Ti at the Σ13 symmetric tilt grain boundary of fcc Cu with boundary plane (510) and tilt axis [001], solute concentration at the boundary of 1 atom/0.98 nm² by RPBE (remark: only its sign in r2SCAN was checked against measurements) -> Rice-Wang change in the work of separation per solute atom (negative if embrittling) (solute at its most stable site on either fracture surface) 0.41 eV
O at the Σ3 (112)[1-10] symmetric tilt grain boundary in fcc Rh, one solute atom per 0.71 nm² by GGA-PBEsol (remark: only its sign in r2SCAN was checked against measurements) -> Rice-Wang change in the work of separation per solute atom (negative if embrittling) (solute at its most stable site on either fracture surface) -2.58 eV
Cu-doped Σ3 (111)[1-10] symmetric tilt grain boundary in bcc Mo, solute concentration at the boundary of 1 atom/0.69 nm² by GGA-PBEsol (remark: only its sign in r2SCAN was checked against measurements) -> Rice-Wang change in the work of separation per solute atom (negative if embrittling) (solute at its most stable site on either fracture surface) -0.32 eV
S substituting for Cu at the coincidence interface of Al-terminated θ-CuAl2(001) with two sheets of graphene, one solute atom per 1.08 nm², matched at 3:20 surface cells, rotated by 15°, graphene strained by 3.5% and -0.4% by r²SCAN+rVV10 (remark: the same calculation in r2SCAN missed its lab check; an idealized interface, with no sites tried inside the graphene) -> Rice-Wang change in the work of separation per solute atom (negative if embrittling) (solute on the CuAl2 fracture surface) -0.28 eV, change in the work of separation per area (solute on the CuAl2 fracture surface) -0.04 J/m²